CaMgNH [#109] was studied in GW (G₀W₀@PBE), where its calculated bandgap equals 2.59 eV.

Within GGA-PBEsol, Fe<sub>2</sub>PtNi [#47] (biaxially strained by +1% in the (001) plane) is found to have a density of states N(E) averaged over approximately E<sub>F</sub> ± 0.2 eV of 0.642 states/eV per atom, a mean Fermi speed of 4.029 10⁵ m/s, a degree of spin polarisation around E<sub>F</sub> of -44.59 %, a largest local magnetic moment (spin contribution) of 2.715 μ_B, a strain energy E<sub>s</sub> of 3.172 meV/atom and an average of the two in-plane principal stresses (tension taken as positive) of 4.329 GPa.